Calculated properties

Q: What does r2SCAN+rVV10 give for Au₂BaSb₂ (P2₁/m)?
A: The energy of formation is -0.67 eV/atom.

Task: estimate the r²SCAN result for Ba₂CaB₂O₆ (C2/m).
Answer: energy of formation -3.10 eV/atom